Calculated properties

crystal; case; theory; remark; result
gaseous Si(NMe2); name: (dimethylamido)silicon; ωB97M-V//ωB97X-D3(BJ); -; change in the cation's energy on relaxing from the neutral's geometry -0.09 eV
gaseous GaH(OMe); name: hydrido(methoxo)gallium; ωB97M-V//ωB97X-D3(BJ); -; "change in the cation's energy on relaxing from the neutral's geometry -1.12 eV; change in the anion's energy on relaxing from the neutral's geometry -0.44 eV"
gaseous HfMeF; name: fluoro(methyl)hafnium; ωB97M-V//ωB97X-D3(BJ); the spin-orbit correction may lower a closed shell slightly too much; "change in the cation's energy on relaxing from the neutral's geometry -0.21 eV; change in the anion's energy on relaxing from the neutral's geometry -0.07 eV"
gaseous Mo(NtBu)H; name: (tert-butylimido)hydridomolybdenum; ωB97M-V//ωB97X-D3(BJ); -; change in the cation's energy on relaxing from the neutral's geometry -0.95 eV
gaseous HfPhCl3; name: trichloro(phenyl)hafnium; ωB97M-V//ωB97X-D3(BJ); -; "change in the cation's energy on relaxing from the neutral's geometry -0.40 eV; change in the anion's energy on relaxing from the neutral's geometry -0.28 eV"
gaseous TaCl4(OtBu); name: (tert-butoxo)tetrachlorotantalum; ωB97M-V//ωB97X-D3(BJ); -; "change in the cation's energy on relaxing from the neutral's geometry -1.01 eV; change in the anion's energy on relaxing from the neutral's geometry -0.30 eV"
gaseous TiMe4; name: tetramethyltitanium; ωB97M-V//ωB97X-D3(BJ); -; "change in the cation's energy on relaxing from the neutral's geometry (the cation is rearranged) -2.70 eV; change in the anion's energy on relaxing from the neutral's geometry -0.48 eV"
gaseous TeHEt; name: ethylhydridotellurium; ωB97M-V//ωB97X-D3(BJ); -; change in the cation's energy on relaxing from the neutral's geometry -0.02 eV
gaseous Fe(O2CH)2; name: bis(formato)iron; ωB97M-V//ωB97X-D3(BJ); -; "change in the cation's energy on relaxing from the neutral's geometry -0.50 eV; change in the anion's energy on relaxing from the neutral's geometry (the anion is rearranged) -0.60 eV"
gaseous AlH2(OSiH3); name: dihydrido(siloxo)aluminium; ωB97M-V//ωB97X-D3(BJ); -; change in the cation's energy on relaxing from the neutral's geometry -0.25 eV
gaseous SiPhCl3; name: trichloro(phenyl)silane; ωB97M-V//ωB97X-D3(BJ); -; change in the cation's energy on relaxing from the neutral's geometry -0.24 eV
gaseous Ga(SiCl3)Cl2; name: dichloro(trichlorosilyl)gallium; ωB97M-V//ωB97X-D3(BJ); -; "change in the cation's energy on relaxing from the neutral's geometry -0.77 eV; change in the anion's energy on relaxing from the neutral's geometry -1.15 eV"